First-principles data

crystal & space group & method & G [GPa] & elastic modulus (E) [GPa] \\
\hline
OsTe2 & Pnnm, orthorhombic & r2SCAN+rVV10 & 87 & 215 \\